DFT results

When Mg impurity at the Σ9 (221)[1$\bar{1}$0] symmetric tilt grain boundary in body-centered cubic Mo (areal solute density 1/0.89 nm⁻²) is calculated with RPBE (remark: only its sign in r2SCAN was checked against measurements), the change in ideal work of separation per segregant atom, Rice-Wang thermodynamic model, segregant remaining at its as-fractured site (negative if embrittling) is -0.46 eV.
When Cl at a Σ = 13 (431)[$\bar{1}$11] symmetric tilt GB in face-centred cubic Cu (areal solute density 1/0.98 nm⁻²) is calculated with r2SCAN meta-GGA (remark: only its sign was checked against measurements), the free-surface minus interface segregation energy per solute atom (Rice-Wang, negative = embrittling), with the most stable site on either fracture surface is -2.86 eV and the segregation-induced change in ideal work of fracture per unit area, solute at its most stable site on either fracture surface is -0.47 J/m^2.